{"formula": "ScN", "sg": "Fm-3m", "case": "in shear on (111) along [11-2], other stresses relaxed", "xc": "DFT (r2SCAN)", "remark": "past the first instability in r2SCAN", "bond distance r_Sc–N (bond with the largest elongation, shear strain 52.5%) [angstrom]": 2.789}